{"compound": "Zr-Nb-Mn compound Zr5NbMn6", "space_group": "Immm, orthorhombic", "method": "DFT (r2SCAN)", "shortest Nb–Mn distance [angstrom]": 2.58, "shortest Zr–Mn distance [angstrom]": 2.81}
{"compound": "copper cadmium rhodium fluoride CuCdRhF6", "space_group": "P4_2nm, tetragonal", "method": "DFT (r2SCAN)", "shortest Rh–F distance [angstrom]": 2.02, "shortest Cu–F distance [angstrom]": 2.10, "shortest Cd–F distance [angstrom]": 2.20}
{"compound": "Y-Sn-Bi compound Y5SnBi4", "space_group": "I4/m, tetragonal", "method": "r2SCAN+rVV10", "shortest Y–Sn distance [angstrom]": 3.10, "shortest Y–Bi distance [angstrom]": 3.14}
{"compound": "Ti-Nb-Rh-Au compound TiNbRhAu", "space_group": "P4mm, tetragonal", "method": "DFT (r2SCAN)", "shortest Ti–Rh distance [angstrom]": 2.67, "shortest Nb–Rh distance [angstrom]": 2.79, "closest Au–Au contact distance [angstrom]": 2.86}
{"compound": "cesium europium niobium bromide Cs2EuNb6Br18", "space_group": "R-3, rhombohedral", "method": "r2SCAN+rVV10", "shortest Nb–Br distance [angstrom]": 2.60, "shortest Eu–Br distance [angstrom]": 2.98, "shortest Cs–Br distance [angstrom]": 3.62}
{"compound": "K-Li-Ac-Bi compound KLi2AcBi2", "space_group": "P-3m1, trigonal", "method": "r2SCAN+rVV10", "shortest Li–Bi distance [angstrom]": 2.84, "shortest Ac–Bi distance [angstrom]": 3.49, "shortest K–Li distance [angstrom]": 3.55}
{"compound": "sodium lanthanum yttrium oxide Na2LaYO4", "space_group": "P2/m, monoclinic", "method": "DFT (r2SCAN)", "shortest Y–O distance [angstrom]": 2.29, "shortest La–O distance [angstrom]": 2.41, "shortest Na–O distance [angstrom]": 2.53}
{"compound": "potassium cobalt rhodium chloride KCoRhCl6", "space_group": "C2, monoclinic", "method": "r2SCAN+U+rVV10", "shortest Rh–Cl distance [angstrom]": 2.34, "shortest Co–Cl distance [angstrom]": 2.44, "shortest K–Cl distance [angstrom]": 3.07}
{"compound": "Mn-Sn compound Mn3Sn2", "space_group": "R-3m, rhombohedral", "method": "DFT (r2SCAN)", "closest Mn–Mn contact distance [angstrom]": 2.75, "shortest Mn–Sn distance [angstrom]": 2.79}
{"compound": "SnSbF5", "space_group": "Cc, monoclinic", "method": "DFT (r2SCAN)", "shortest Sb–F distance [angstrom]": 1.91, "shortest Sn–F distance [angstrom]": 2.12}
{"compound": "lithium strontium zinc phosphide Li2Sr3Zn2P4", "space_group": "P-3m1, trigonal", "method": "DFT (r2SCAN)", "shortest Li–P distance [angstrom]": 2.44, "shortest Zn–P distance [angstrom]": 2.48, "shortest Sr–P distance [angstrom]": 3.10}
{"compound": "CaFeP2O7", "space_group": "P21/c", "method": "r2SCAN+U", "shortest P–O distance [angstrom]": 1.52, "shortest Fe–O distance [angstrom]": 2.01, "shortest Ca–O distance [angstrom]": 2.36}
{"compound": "Sr-Pd-Ga compound SrPdGa2", "space_group": "Cmcm, orthorhombic", "method": "DFT (r2SCAN)", "shortest Pd–Ga distance [angstrom]": 2.58, "shortest Sr–Pd distance [angstrom]": 3.05}
{"compound": "(C8H14N2)Cl2", "space_group": "P-1", "method": "r2SCAN+rVV10", "shortest H–N distance [angstrom]": 1.03, "shortest C–H distance [angstrom]": 1.09, "closest C–C contact distance [angstrom]": 1.39, "shortest H–Cl distance [angstrom]": 2.14}
{"compound": "CsCaSbI6", "space_group": "P312, trigonal", "method": "r2SCAN+rVV10", "shortest Sb–I distance [angstrom]": 3.03, "shortest Ca–I distance [angstrom]": 3.12, "shortest Cs–I distance [angstrom]": 3.75}
{"compound": "titanium tantalum niobium carbide TiTaNb2C4", "space_group": "P2/m, monoclinic", "method": "DFT (r2SCAN)", "shortest Ti–C distance [angstrom]": 2.20, "shortest Ta–C distance [angstrom]": 2.21, "shortest Nb–C distance [angstrom]": 2.23}
{"compound": "CsH2PO3Se", "space_group": "Cm, monoclinic", "method": "DFT (r2SCAN)", "shortest H–O distance [angstrom]": 1.00, "shortest P–O distance [angstrom]": 1.52, "shortest P–Se distance [angstrom]": 2.13, "shortest Cs–O distance [angstrom]": 3.23}
{"compound": "SrLaCu2As2", "space_group": "P-3m1", "method": "DFT (r2SCAN)", "shortest Cu–As distance [angstrom]": 2.42, "shortest La–Cu distance [angstrom]": 3.14, "shortest Sr–As distance [angstrom]": 3.25}
{"compound": "Fe3Ir", "space_group": "I4/mmm", "method": "DFT (r2SCAN)", "closest Fe–Fe contact distance [angstrom]": 2.53, "shortest Fe–Ir distance [angstrom]": 2.53}
{"compound": "Na2LiPuI6", "space_group": "R3", "method": "r2SCAN+rVV10", "shortest Li–I distance [angstrom]": 2.96, "shortest Pu–I distance [angstrom]": 3.09, "shortest Na–I distance [angstrom]": 3.10}
{"compound": "Sc-Cu-Ga compound Sc4Cu2Ga5", "space_group": "P2/m, monoclinic", "method": "DFT (r2SCAN)", "closest Cu–Cu contact distance [angstrom]": 2.45, "shortest Cu–Ga distance [angstrom]": 2.55, "closest Ga–Ga contact distance [angstrom]": 2.67, "shortest Sc–Cu distance [angstrom]": 2.75}
{"compound": "C6H6AgN3O4", "space_group": "P2_1/c, monoclinic", "method": "r2SCAN+rVV10", "shortest C–H distance [angstrom]": 1.08, "shortest O–H distance [angstrom]": 1.10, "shortest C–O distance [angstrom]": 1.23, "shortest C–N distance [angstrom]": 1.32, "shortest Ag–N distance [angstrom]": 2.17}
{"compound": "Sr-Ga-Sn compound Sr3Ga2Sn2", "space_group": "Immm, orthorhombic", "method": "DFT (r2SCAN)", "closest Ga–Ga contact distance [angstrom]": 2.42, "shortest Ga–Sn distance [angstrom]": 2.71, "shortest Sr–Ga distance [angstrom]": 3.41}
{"compound": "LiPbSbS3", "space_group": "P2_1/m, monoclinic", "method": "DFT (r2SCAN)", "shortest Li–S distance [angstrom]": 2.37, "shortest Sb–S distance [angstrom]": 2.52, "shortest Pb–S distance [angstrom]": 2.75}